First-principles data

We ran r2SCAN meta-GGA on the O atom (of those within 4 Å) whose 1s level changes most at interstitial H (charge -1) in amorphous In-Zn oxide (In:Zn = 5:1) (remark: such values missed their lab check; a learned potential made the glass; some sites aren't minima in HSE06; some sites include a lasting rearrangement of the glass; most sites probably have a lower form) and found that its site-averaged ¹⁷O quadrupolar coupling magnitude abs(C_Q) over 7 sites bonded to 4 In is 2.84 MHz.
When the gas-phase oxygen transfer Rh(MeCp) + N2O → RhO(MeCp) + N2 is calculated with PW6B95-D3(BJ)//ωB97X-D3(BJ) (remark: the same calculation in ωB97M-V missed its lab check on activation energies; spin-contaminated; part of the path wasn't followed, so the barrier may be higher; a far lower saddle may exist), the enthalpy of the singlet transition state relative to the separated reactants at 298 K is 6.2 kJ/mol.
We ran r²SCAN+rVV10 on one adsorbed V atom on an Rh(100) substrate (remark: this method missed its lab check on barriers; the program warned about an electronic state) and found that its adatom migration barrier for hopping in the most favourable direction is 0.892 eV and its exchange diffusion barrier with a surface atom is 0.870 eV.
When Zn-doped SrZrO3 perovskite (1 Zn replacing Sr per 8 f.u.) (relaxed to zero stress, space group Pm, pseudocubic lattice a ≤ b ≤ c) is calculated with DFT-LDA (remark: the same calculation in PBEsol on the r2SCAN+rVV10 structure missed its lab check), the aa component of the electronic dielectric tensor is 4.75, the electronic dielectric constant ε∞ along b is 4.66 and the ε∞ along c is 4.63.